Simulation summary

formula	system	theory	remark	result
AsFCl + Cl channel of gas-phase AsFCl2 dissociation	-	r²SCAN-D4//ωB97X-D3(BJ)	not checked against measurements	D_0 3.35 eV
baddeleyite-type hafnium oxide	hydrogen–scandium defect pair (H_i–Sc_Hf), net spin 1 μB at charge -1 and 0 μB at charge -2	HSE06 hybrid DFT	one charge is never the lowest (negative U); the pair isn't bound at some charges; from an extrapolated curve; such values missed their lab check	Franck–Condon shift dFC in charge state -2, from the geometry of charge state -1 3.28 eV
an isolated pair of neutral O and Au atoms	lowest electronic state found, relative to the separate atoms	scalar-relativistic PBE0	not checked against measurements	interatomic potential at 0.2 Å 9865.1 eV; interatomic potential at 0.25 Å 6103.5 eV; interatomic potential at 0.3 Å 3949.3 eV; interatomic potential at 0.35 Å 2643.4 eV; interatomic potential at 0.4 Å 1838.4 eV; interatomic potential at 0.45 Å 1318.3 eV
fragmentation of PbH into lead and hydrogen atoms in the vapor phase	-	ωB97M-V//ωB97X-D3(BJ)	not checked against measurements; an atom's spin-orbit lowering may be too small	D_0 1.98 eV
AsH3 on the bare platinum (111) surface	coverage 0.94 per nm², reacted: split into As (on Pt) and 3 × H (on Pt), 3 As-H bonds opened	RPBE	the same calculation in r2SCAN+rVV10 missed its lab check; other products may be lower	reactive adsorption energy E_ads vs. gas-phase adsorbate (more negative = stronger binding) -2.97 eV
decomposition of chemisorbed or physisorbed AlFI3 to surface-bound AlFI2 and I on Al/Ir-terminated IrAl(110)	-	rev-vdW-DF2	this method puts whole depositions too far uphill; a bond is so stretched that an adsorbate may be little more than its pieces	surface reaction energy ΔE, each adsorbate in its own cell -0.49 eV
alpha-alumina	carbon-for-aluminum substitution, charge 0, spin 1/2, about C3 symmetry, nucleus: Al with 6 O at 1.83 to 2.12 Å, 3.17 Å from the atom with the most spin, mean of 3 alike	r²SCAN on HSE06 geometries	the isotropic part lacks core polarization	²⁷Al isotropic hyperfine coupling constant 14.7 MHz; axial part b of the aluminum-27 hyperfine interaction (A∥ = A_iso + 2b) 1.47 MHz
free pair of neutral chromium and platinum atoms	lowest electronic state found, spin-unrestricted	scalar-relativistic r²SCAN	-	2M_S at R = 0.7 Å 4; 2M_S at R = 0.8 Å 4; 2M_S at R = 0.9 Å 4; 2M_S at R = 1 Å 4; 2M_S at R = 1.1 Å 4; 2M_S at R = 1.2 Å 4